| Formula | Space group | System | Method | Bulk modulus K [GPa] |
|---|---|---|---|---|
| tetragonal Sn2TiO6 | P4_2/mnm | - | r²SCAN+U+rVV10 | 222 |
| hexagonal ordered Hf0.125Zr0.875 | P-6m2 | - | r²SCAN | 97 |
| CrSi | P213 | no spin | r²SCAN | 221 |
| monoclinic Sc5S7 | C2/m | - | r²SCAN | 90 |
| tetragonal ordered Mg0.2Cd0.8S | I-4 | - | r²SCAN+rVV10 | 62 |
| CdZnSeS | R3m | - | r²SCAN | 60 |
| rhombohedral Mn3TeO6 | R-3 | - | r²SCAN+U | 130 |
| tetragonal InAgGeSe4 | I-4 | - | r²SCAN | 33 |